DFT results

The complex formed by the carbon interstitial and the fluorine interstitial in Si (in its lowest form at each charge) was studied in HSE06 hybrid DFT, where its ε(0/-1) − E_VBM at ΔV/V = -1.5% (hydrostatic) equals 0.700 eV, its ε(0/-1) − E_VBM at ΔV/V = +1.5% (hydrostatic) equals 0.734 eV, its charge transition level ε(0/-1) relative to the VBM at -2% biaxial strain in the (001) plane, most favorable defect orientation equals 0.538 eV, its charge transition level ε(0/-1) relative to the VBM at +2% biaxial strain in the (001) plane, most favorable defect orientation equals 0.545 eV, its thermodynamic transition level (0/-1) relative to the valence band maximum, uniaxial stress along [110] giving -1% strain, energetically preferred orientation equals 0.629 eV and its thermodynamic transition level (0/-1) relative to the valence band maximum, uniaxial stress along [110] giving +1% strain, energetically preferred orientation equals 0.677 eV.

The boron interstitial in monoclinic HfO2 (in its lowest form at each charge) was studied in HSE06 hybrid DFT (remark: not checked against measurements), where its ε(+3/+1) − E_VBM at ΔV/V = -1.5% (hydrostatic) equals 3.892 eV, its ε(+3/+1) − E_VBM at ΔV/V = +1.5% (hydrostatic) equals 3.940 eV, its (+3/+1) charge transition level above the VBM at -2% biaxial strain in the (001) plane equals 4.078 eV, its (+3/+1) charge transition level above the VBM at +2% biaxial strain in the (001) plane equals 3.809 eV, its (+3/+1) charge transition level above the VBM at -1% strain under uniaxial stress along [100] equals 3.975 eV and its (+3/+1) charge transition level above the VBM at +1% strain under uniaxial stress along [100] equals 3.843 eV.

Within HSE06 hybrid DFT, Fe on Si's site in 4H-SiC (P63mc) (in its lowest form at each charge) (remark: not checked against measurements) is found to have an ε(0/-1) − E_VBM at ΔV/V = -1.5% (hydrostatic) of 0.991 eV, an ε(0/-1) − E_VBM at ΔV/V = +1.5% (hydrostatic) of 0.928 eV, a (0/-1) charge transition level above the VBM at -2% biaxial strain in the (001) plane of 1.032 eV, a (0/-1) charge transition level above the VBM at +2% biaxial strain in the (001) plane of 0.736 eV, a thermodynamic transition level (0/-1) relative to the valence band maximum, uniaxial stress along [100] giving -1% strain, energetically preferred orientation of 0.973 eV and a thermodynamic transition level (0/-1) relative to the valence band maximum, uniaxial stress along [100] giving +1% strain, energetically preferred orientation of 0.943 eV.

The complex formed by a gallium-site vacancy and the hydrogen interstitial in Ga1 N1 (in its lowest form at each charge) was studied in HSE06 hybrid DFT (remark: the spin is unsure; not checked against measurements), where its ε(0/-1) − E_VBM at ΔV/V = -1.5% (hydrostatic) equals 1.303 eV, its ε(0/-1) − E_VBM at ΔV/V = +1.5% (hydrostatic) equals 1.332 eV, its (0/-1) charge transition level above the VBM at -2% biaxial strain in the (001) plane equals 1.184 eV, its (0/-1) charge transition level above the VBM at +2% biaxial strain in the (001) plane equals 1.283 eV, its thermodynamic transition level (0/-1) relative to the valence band maximum, uniaxial stress along [100] giving -1% strain, energetically preferred orientation equals 1.261 eV and its thermodynamic transition level (0/-1) relative to the valence band maximum, uniaxial stress along [100] giving +1% strain, energetically preferred orientation equals 1.302 eV.